Calculated properties

## polar o-Hf₀.₅Zr₀.₅O₂ with 3.12% of the cations replaced by Mg and 1.56% of the O sites left vacant as compensation, (001) film, +2% epitaxial strain, one Zr₁₆Hf₁₅MgO₆₃ SQS supercell
r²SCAN results
remark: not checked against measurements
lattice constant a: 5.363 Å
lattice constant b: 5.150 Å
lattice constant c: 5.036 Å

## a (100) superlattice of anatase TiO2 and SnO2, 1 and 1 cation planes in turn, stress-free, space group Pmma, the ideal anatase cell's axes
r2SCAN+rVV10 results
remark: not checked against measurements
lattice constant a: 3.835 Å
lattice constant b: 3.900 Å
lattice constant c: 10.009 Å
volume per formula unit: 37.43 Å³

## layered hexagonal Al₀.₆₇Sc₀.₃₃N doped with 8.33 cat% La, held flat, pinned to the wurtzite polymorph's (0001) surface mesh, biaxial in-plane strain of +2%, cation disorder from a single Al₂₈Sc₁₆La₄N₄₈ SQS
r2SCAN+rVV10 results
remark: not checked against measurements
lattice constant a: 3.396 Å
lattice constant c: 4.586 Å

## wurtzite Al₀.₆₇Sc₀.₃₃N co-doped with Zn (2.08% of cation sites) and Hf (2.08% of cation sites), σ = 0, single SQS configuration, Al₃₀Sc₁₆HfZnN₄₈
HSE06 results
remark: not checked against measurements
lattice constant a: 3.279 Å
lattice constant c: 4.997 Å